Q: What does PBEsol on HSE06 geometries give for W substituting for Zr (W$_\text{Zr}$) in monoclinic ZrO$_{2}$ (charge -1, spin 3/2, about C1 symmetry, nucleus: Zr with 7 O at 2.05 to 2.27 Å, 3.18 Å from the atom with the most spin)?
A: The spin density integrated over the atom's Voronoi cell is 0.021 electrons.

Q: What does PBEsol on HSE06 geometries give for Mn substituting for Si (Mn$_\text{Si}$) in 3C-SiC (3C polytype, charge +1, spin 1, about Td symmetry, nucleus: Si with 4 C at 1.88 to 1.89 Å, 5.35 Å from the atom with the most spin, mean of 12 alike) (remark: may be spin-contaminated)?
A: The spin density integrated over the atom's Voronoi cell is 0.001 electrons.

Q: What does DD-PBE0 on HSE06 geometries give for interstitial Pt (Pt$_\text{i}$) in α-GaN (charge +3, spin 1/2, about C1 symmetry, nucleus: Ga with 4 N at 1.89 to 1.99 Å and 1 Ga at 2.73 Å, 3.94 Å from the atom with the most spin) (remark: this charge is never the stable one)?
A: The spin density integrated over the atom's Voronoi cell is 0.013 electrons.

Task: estimate the r²SCAN on HSE06 geometries result for Hf on Si's site next to Hf on Si's site in alpha-quartz SiO2 [P3221] (charge -1, spin 1/2, about C1 symmetry, nucleus: Hf with 4 O at 1.93 to 1.96 Å, part of the defect, 3.04 Å from the atom with the most spin).
Answer: spin density integrated over the atom's Voronoi cell 0.242 electrons

Q: What does PBEsol on HSE06 geometries give for the N-Sn pair (N$_\text{i}$–Sn$_\text{Hf}$) in m-HfO$_{2}$ (charge +2, spin 1/2, about C1 symmetry, nucleus: Hf with 7 O at 2.06 to 2.27 Å and 1 N at 2.38 Å, 2.38 Å from the atom with the most spin)?
A: The spin density integrated over the atom's Voronoi cell is -0.006 electrons.

Task: estimate the DD-PBE0 on HSE06 geometries result for a vacancy of O next to a vacancy of Y in cubic Y2O3 [Ia-3] (charge 0, spin 1/2, on the Y site with 6 O at a mean 2.28 Å, about C1 symmetry, nucleus: Y with 6 O at 2.21 to 2.36 Å, 2.34 Å from the atom with the most spin) (remark: this charge is never the stable one).
Answer: spin density integrated over the atom's Voronoi cell -0.007 electrons

Task: estimate the DD-PBE0 on HSE06 geometries result for the Si-C pair (Si$_\text{B}$–C$_\text{N}$) in cubic BN (charge +1, spin 1/2, about C3v symmetry, nucleus: Si with 3 N at 1.69 Å and 1 C at 1.74 Å, part of the defect, 1.74 Å from the atom with the most spin) (remark: probably depends on the cell's size).
Answer: spin density integrated over the atom's Voronoi cell 0.060 electrons

Q: What does PBEsol on HSE06 geometries give for the Se-Se pair (Se$_\text{Si}$–Se$_\text{Si}$) in diamond cubic Si [#227] (charge +1, spin 1/2, about D3d symmetry, nucleus: Si with 4 Si at 2.35 to 2.36 Å, 4.41 Å from the atom with the most spin, mean of 6 alike) (remark: probably depends on the cell's size; sensitive to the k-mesh)?
A: The spin density integrated over the atom's Voronoi cell is 0.002 electrons.

Task: estimate the PBEsol on HSE06 geometries result for Sc on Hf's site in HfSiO4 [I41/amd] (charge +1, spin 1, about C1 symmetry, nucleus: Sc with 8 O at 2.05 to 2.77 Å, part of the defect, 2.29 Å from the atom with the most spin) (remark: a lower, rearranged state exists).
Answer: spin density integrated over the atom's Voronoi cell -0.006 electrons

Task: estimate the PBEsol on HSE06 geometries result for Si on La's site next to a vacancy of O in hexagonal La2O3 [P-3m1] (charge 0, spin 1/2, on the O site with 4 La at a mean 2.39 Å, about Cs symmetry, nucleus: Si with 3 O at 1.71 to 1.74 Å, part of the defect, 3.96 Å from the atom with the most spin) (remark: this charge is never the stable one).
Answer: spin density integrated over the atom's Voronoi cell 0.009 electrons

Task: estimate the hybrid DFT (HSE06) result for Hf on Al's site next to a vacancy of Al in α-Al2O3 [R-3c] (charge -3, spin 1/2, about C1 symmetry, nucleus: Al with 6 O at 1.81 to 2.03 Å, 3.57 Å from the atom with the most spin).
Answer: spin density integrated over the atom's Voronoi cell 0.004 electrons, s-orbital spin population in the atom's PAW sphere 0.003 electrons, local p-channel spin population (PAW-sphere projection) 0.002 electrons and d-orbital spin population in the atom's PAW sphere 0.001 electrons

Task: estimate the DD-PBE0 on HSE06 geometries result for B on Ge's site next to S on Ge's site in diamond-cubic Ge [Fd-3m] (at the measured lattice, charge 0, spin 1/2, about Cs symmetry, nucleus: Ge with 4 Ge at 2.45 Å, 6.12 Å from the atom with the most spin, mean of 2 alike).
Answer: spin density integrated over the atom's Voronoi cell 0.021 electrons